DFT results

Task: estimate the r2SCAN result for the (100) surface of Sc5Se4S (space group I4/m) (8.5 Å film).
Answer: density of states N(E) averaged over approximately E_F ± 0.2 eV 0.650 states/eV per atom

Q: What does r2SCAN+D3(BJ) give for the (001) surface of GaAl2PAs2 (space group Immm) (17.0 Å film) (remark: doubtful: it includes the strain energy of another functional's geometry)?
A: The surface energy σ is 0.94 J/m^2.

Q: What does PBEsol give for W2Pd (space group P4/nmm, tetragonal)?
A: The bulk modulus is 290 GPa.

Q: What does PBEsol+DMFT give for a neutral Ge-site vacancy (V_Ge) in HfFe4Ge2 (space group P42/mnm, tetragonal) (28-atom simulation cell)?
A: The maximum long-time d-shell magnetic moment in the paramagnetic phase is 1.741 Bohr magnetons and the largest instantaneous d-shell magnetic moment is 2.352 Bohr magnetons.

Q: What does r2SCAN give for TeSe2O6 (space group P21/c, monoclinic)?
A: The average distance between Te and its 6 nearest neighbours is 2.157 Å.

Task: estimate the vdW-DF-cx result for a neutral Sb antisite on the Br site (Sb_Br) in Sr3SbBr3 (space group Pm-3m, cubic) (28-atom simulation cell) (remark: doubtful: the moment doesn't fit the electron count, so bands are partly filled on this k-mesh).
Answer: net spin magnetic moment per cell 1.818 Bohr magnetons and largest single-site spin moment (m_max) 1.170 Bohr magnetons

Q: What does PBEsol give for a neutral Au-site vacancy (V_Au) in AuSn2Sb (space group R3m, rhombohedral) (28-atom simulation cell)?
A: The mean radial shift ⟨Δr⟩ of the defect's first neighbours (negative if inward) is 0.099 Å and the maximum host-atom displacement is 0.296 Å.

Q: What does PBEsol give for Li2SrSe2 (space group P-3m1)?
A: The ε_s is 9.3.

Q: What does PBEsol give for Ga2Ge2O7 (space group P21/c, monoclinic)?
A: The average electron effective mass is 0.29 m₀.

Task: estimate the PET-OMAD-S (machine-learned potential) result for a neutral C interstitial (C_i) in Ag9Al2Sn (space group P4/mmm, tetragonal) (24-atom supercell, referenced to the pure elements).
Answer: formation energy 2.91 eV

Q: What does PBEsol give for Mo12Co3Ir (space group Fm-3, cubic)?
A: The volume per atom is 14.3 Å³ per atom.

Task: estimate the HSE03 result for the (100) surface of FrLiHgSe2 (space group I-4m2) (4.4 Å film).
Answer: theoretical VBM–CBM gap 2.32 eV